the fcc Cu(111) / 3 atomic planes of Ta-terminated WC-type TaN(0001) / fcc Cu(111) junction (listed from the bottom up, matched at 4:3:4 surface cells, strained by up to 0.4%, each crystal's close-packed rows turned from the last one's by 30° then 30°, the two leads twinned) was studied in r2SCAN (remark: an idealized interface), where its interlayer spacing (between the lower Cu and the TaN) equals 2.31 Å, its shortest Cu-N distance (between the lower Cu and the TaN) equals 3.80 Å and its shortest Cu-Ta distance (between the lower Cu and the TaN) equals 2.54 Å.
Within r2SCAN, a Ga atom (bonded to 4 O at 1.82 to 1.87 Å) (the 2nd highest in coupling of 3 such) in amorphous In-Ga oxide (In:Ga = 1:1) (defect-free, quenched sample 4) (remark: such values missed their lab check; a learned potential made the glass) is found to have a quadrupole coupling C_Q of ⁷¹Ga of 16.2 MHz and a field-gradient asymmetry η of 0.48.
the initially clean β-Si<sub>3</sub>N<sub>4</sub>(10-10) surface after adsorption of 1.5 HF molecules per nm² (1.32 nm² surface cell) was studied in r²SCAN+rVV10 (remark: a rebuilt layer, which a real surface needn't reach), where its shift of the vacuum level from the unmodified surface (against the potential deep in the slab) equals -0.33 eV.
Within r²SCAN+rVV10, monoclinic (P21/c) Hf0.5Zr0.5O2 with Ti on 6.25% of the cation sites (clamped to the polar phase's (001) plane at +1% biaxial strain, in its own lowest orientation, one quasi-random Hf15Zr15Ti2O64 cell) is found to have an effective coordination number of Ti of 5.8, a mean bond length of Ti of 2.019 Å, an effective coordination number of Hf of 6.8, a mean bond length of Hf of 2.135 Å, an effective coordination number of Zr of 6.7 and a mean bond length of Zr of 2.146 Å.
the first intermediate in the aqueous cleavage of the Si-Si bond of Si(OH)-Si at a corner of a ten-atom cage cut from silicon and capped with H, as on a (111) face (a cluster model of silicon) by F⁻ (3 further explicit waters, etchant at 1 mol/L, associative path; at this point: adduct) was studied in B3LYP-D4/C-PCM, where its Si-Si distance (bond to the leaving group) equals 2.494 Å, its Si-F distance (new bond) equals 1.825 Å and its angle between the new bond and the bond to the leaving group equals 174 degrees.
Within CCSD(T) with measured sublimation enthalpies and rev-vdW-DF2's formation energy of the solid, the reaction Ta((CH3)3CN)(N(CH3)2)3(g) + 4 SiH3Cl(g) → TaSi2(s) + CH3C(CH2)CH3(g) + 2 CH3NCH2(g) + 2 SiCl2(g) + 2 HCN(g) + 19/2 H2(g) is found to have a reaction enthalpy at 298 K of 7.90 eV.
Within r²SCAN+rVV10, the reaction Si-Si + H2O → Si-OH + H-Si of one molecule with one Si-Si bond in silicon-rich a-SiN:H ([H] = 13 at.%, cell composition Si<sub>52</sub>N<sub>56</sub>H<sub>16</sub>) (at a 2.58 Å bond chosen as representative, where the Si under attack is bound to 3 N and 1 Si and the departing Si to 3 N and 1 Si, the latter's back bonds at 100°, 117° and 123° to the bond) (remark: barely checked against measurements; the glass is a bond-switching model; other bonds change too; probably about 0.2 eV too low, to judge by coupled cluster on molecules; the highest of 2 saddles) is found to have a transition-state energy (relative to the free gas and the empty glass) of 1.61 eV and an activation barrier (from the molecule's lowest state beside the bond) of 1.42 eV.
an extra Cu atom in amorphous Hf2Si2O5N2 (charge +2, Fermi level at mid-gap, mean over cells' lowest sites) was studied in r2SCAN (remark: not checked against measurements; a learned potential made the glass), where its solution energy (against bulk Cu) equals 2.21 eV and its solution energy (against a free Cu atom) equals -1.69 eV.
An Au-on-Si substitution in 4H-silicon carbide (Si_h site, net magnetic moment 1 μB when the charge is -2 and 0 μB when it is -3) was studied in DD-r²SCAN, where its mass-weighted displacement ΔQ between the charge states (-2/-3) equals 0.58 amu^½ Å and its largest displacement of an atom between the charge states (-2/-3) equals 0.05 Å.
Sn-doped, O-deficient polar orthorhombic Pca2_1 ZrO<sub>2</sub> with Sn on 6.25% of cation sites and uncompensated vacancies on 3.12% of O sites (relaxed lattice parameters and positions (zero stress), one Zr<sub>30</sub>Sn<sub>2</sub>O<sub>62</sub> SQS, no configurational averaging) was studied in r²SCAN+rVV10, where its density equals 6.045 g/cm³ and its effective polar phonon frequency equals 298 cm-1.
Within ωB97M-V//ωB97X-D3(BJ), the gas-phase dissociative electron attachment e⁻ + Mo(NtBu)(OH)2 → Mo(NtBu)(OH) + OH⁻ (remark: not checked against measurements; a ground state's spin is unsure) is found to have a thermochemical threshold energy at 0 K of 2.56 eV.
Within transition-state theory on rev-vdW-DF2//r²SCAN+rVV10, the reaction MoCl5 → MoCl5* (between the inhibitors) at a full inhibitor layer of hexanethiol (bound by HexSH → C6H13S* + ½ H2; 6.1 per nm²), less one molecule per cell, on clean (110) facet of W (1.48 nm² supercell, gas pressure 10 Pa) (remark: not checked against measurements; each molecule is taken to wait as the bound ion; from a constrained structure, not a true saddle; the adsorbed precursor is ionized, so this holds only at about one per cell; the inhibitors move aside, over an unknown barrier; the reference layer relaxed to a lower form; the top may be a constrained point on the way into the layer; with estimated vibrations) is found to have a Arrhenius activation energy of the reaction from the adsorbed state (400 °C) of 1.53 eV and a log10 of the rate constant of the reaction from the adsorbed state in s⁻¹ (400 °C) of 0.7.
An O atom (bonded to 4 In; 3.48 Å from the defect) at an O vacancy (charge +2; the missing O was bonded to 3 In; nearest metals In at 2.5 Å, In at 2.7 Å, In at 2.8 Å, In at 2.9 Å and In at 3.6 Å) in amorphous In<sub>2</sub>O<sub>3</sub> was studied in HSE06 on r²SCAN geometries (remark: such values missed their lab check; a learned potential made the glass), where its quadrupole coupling C_Q of ¹⁷O equals 2.85 MHz.
YPt<sub>2</sub>Si (space group Pnma, orthorhombic) (r2SCAN-relaxed structure, c < b < a) was studied in r²SCAN + spin-orbit coupling, where its product ρλ of resistivity and mean free path (constant mean free path, along a) equals 41.9 ×10⁻¹⁶ Ω m², its product ρλ of resistivity and mean free path (constant mean free path, along b) equals 22.3 ×10⁻¹⁶ Ω m², its product ρλ of resistivity and mean free path (constant mean free path, along c) equals 23.1 ×10⁻¹⁶ Ω m² and its product ρλ of resistivity and mean free path (constant mean free path, from the conductivity's mean over directions) equals 26.7 ×10⁻¹⁶ Ω m².
Within scalar-relativistic r²SCAN, an isolated pair of neutral B and Cs atoms (lowest electronic state found, spin-unrestricted) is found to have an expectation value of S² (2 Å apart) of 2.03, an expectation value of S² (2.2 Å apart) of 2.02 and an expectation value of S² (2.4 Å apart) of 2.01.
the transition state for the gas-phase ligand-exchange reaction TaCl<sub>5</sub> + Si<sub>2</sub>H<sub>6</sub> → TaHCl<sub>4</sub> + SiH<sub>3</sub>SiH<sub>2</sub>Cl (on the singlet potential energy surface) was studied in ωB97X-D3(BJ), where its Si-Cl distance (forming bond) equals 2.30 Å and its Si-Cl Mayer bond order (forming bond) equals 0.67.
A Ti-on-B substitution in hexagonal boron nitride was studied in DD-RSH-CAM (remark: less sure for a partly filled d or f shell; a charge may not be stable; this method missed its lab check), where its transition level above valence band (-1/-2) equals 6.49 eV and its transition level below conduction band (-1/-2) equals 0.24 eV.
Within r2SCAN, an O atom (bonded to 1 In, 1 Ga and 2 Zn; 3.61 Å from the defect) at interstitial H (charge +1; as a hydroxyl; nearest metals Ga at 2.4 Å, In at 2.5 Å, Ga at 2.5 Å, Zn at 2.6 Å and Ga at 2.9 Å) in amorphous In-Ga-Zn oxide (In:Ga:Zn = 2:2:1) (remark: such values missed their lab check; a learned potential made the glass) is found to have a quadrupole coupling C_Q of ¹⁷O of -1.57 MHz and a field-gradient asymmetry η of 0.68.
the aqueous conversion of [Sc(C3H2O4)(H2O)4]⁺ (octahedral, singlet, ligand bound by 2 carboxyl O) to [Sc(C3H2O4)(H2O)6]⁺ (square antiprismatic, singlet, ligand bound by 2 carboxyl O) (balanced by liquid water; ligand, in any protonation state: malonate) was studied in LC-ωPBE-D3(BJ)/SMD//B3LYP-D4 with no outer waters (remark: not checked against measurements), where its standard Gibbs energy change at 25 °C equals 38.1 kJ/mol.
Ce-substituted Pca2₁ Hf<sub>0.5</sub>Zr<sub>0.5</sub>O<sub>2</sub>, 6.25% of cation sites ((111) growth plane, -1% biaxial strain, disorder represented by a single quasi-random Hf<sub>15</sub>Zr<sub>15</sub>Ce<sub>2</sub>O<sub>64</sub> supercell) was studied in r²SCAN+rVV10, where its mean Born effective charge of Ce equals 5.52 e, its mean Born effective charge of Hf equals 5.28 e, its mean Born effective charge of Zr equals 5.37 e and its mean Born effective charge of O equals -2.67 e.
CH<sub>4</sub> on Si<sub>0.5</sub>Ge<sub>0.5</sub>(100) with mixed Si–Ge dimers, OH on the Si end and H on the Ge end, on alternate sides of the row (adsorbed without dissociation, 0.82/nm²) was studied in RPBE-D3//r²SCAN+rVV10 (remark: not checked against measurements; one random arrangement of the alloy), where its adsorption energy (negative if bound) equals -0.15 eV.
polar orthorhombic (Pca21) ZrO2 with Ge on 6.25% of the cation sites ((111) film at 0% biaxial strain, one quasi-random Zr30Ge2O64 cell, uniform polarization reversal with the polar and spacer layers swapping roles) was studied in r2SCAN (remark: not checked against measurements), where its switching barrier equals 15.1 meV per formula unit, its energy of the reversed state relative to the start, with the dopants left in place equals 0.0 meV per formula unit and its spontaneous polarization (half the charge switched along c) equals 40.4 μC/cm².
gaseous AlMe2(iPr) was studied in PBE0-D3(BJ), where its dipole moment equals 0.20 D, its HOMO energy equals -6.77 eV, its computed HOMO-LUMO gap equals 6.21 eV, its zero-point energy equals 428.1 kJ/mol, its standard entropy at 298 K equals 429 J/(mol K) and its harmonic wavenumber of the strongest infrared band equals 742 cm-1.
Tricarbonyl(trimethylenemethane)ruthenium adsorbed on a full inhibitor layer of acetic acid (bound by AcOH + OH* → C2H3O2* + H2O; 4.1 per nm²), less one molecule per cell, on amorphous MoO<sub>3</sub> with 4.1 OH/nm² (model of the native oxide on Mo) (1.46 nm² supercell) was studied in transition-state theory on r²SCAN+rVV10 (remark: not checked against measurements; a structure isn't fully relaxed; one patch of a glass that a learned potential made; the reference layer relaxed to a lower form; with estimated vibrations), where its log10 of the rate constant of molecular desorption in s⁻¹ (150 °C) equals 12.0.